{"compound": "the gas-phase ion-pair formation e⁻ + TiCl3(O2CH) → TiCl2(O2CH)⁺ + Cl⁻ + e⁻", "method": "ωB97M-V//ωB97X-D3(BJ)", "remark": "not checked against measurements", "thermochemical threshold energy at 0 K [eV]": 7.91}